Simulation summary

Q: What does DFT (PBEsol) give for AgYSSe (space group R3m) (on the lattice of NaYSSe)?
A: The minimum optical phonon frequency ω_min at the Γ point (imaginary modes negative) is -31.92 cm⁻¹.